Calculated properties

* AuZn (110) (Pm3̄m)/HfS₂ (0001) (P3̄m1) stack: r2SCAN+rVV10 with HSE06 band edges (remark: this method failed a lab check: a barrier's change between two metals on one substrate) barrier height ΦBn 0.23 eV, barrier height ΦBp 1.61 eV
* PtSb/α-Ga₂O₃ (0001) Schottky junction: r2SCAN with HSE06 band edges (remark: this method failed its lab check) barrier height ΦBn 2.03 eV, barrier height ΦBp 2.59 eV